Computed values

Within DFT-PBEsol, In2Se in P-3m1 (remark: doubtful) is found to have a density of states within about 0.4 eV of the Fermi level of 0.336 states/eV per atom.

Within DFT-r2SCAN, the (110) surface of Ti5TaIn4 in P4/mmm (8.3 Å film) is found to have a density of states within about 0.2 eV of the Fermi level of 1.315 states/eV per atom.

Within HISS, LaY<sub>3</sub>O<sub>6</sub> in R3, #146 is found to have a calculated widest gap near the Fermi level of 6.576 eV and a calculated gap between filled and empty levels of 6.576 eV.

Within r2SCAN+rVV10, a neutral N monovacancy (site 3 of 3) in Mg<sub>2</sub>MnGaN<sub>4</sub> in Pmn2<sub>1</sub>, #31 (32-atom host supercell) is found to have a net spin moment of the cell of 9 μB and a largest spin moment on one atom of 2.327 μB.

A neutral Al vacancy (next to 2 Al, 8 Cu and 1 Ni) in NiCu5Al4 in Cm (30-atom cell) was studied in DFT-r2SCAN, where its mean outward shift of the defect site's first shell of neighbours equals -0.016 Å and its largest shift of a host atom equals 0.155 Å.

Ag4TeS5 in I4/m was studied in WC, where its formation energy equals -0.04 eV per atom.

W substituting for Mo in Zr6MoAg in C2/m (1 in 4) was studied in PET-OMat-S (machine-learned potential), where its substitution energy equals 0.41 eV.

Within DFT-PBEsol, the (001) surface of SrH4N2 in I41/amd (13.6 Å film) is found to have a calculated smallest direct gap of 1.978 eV.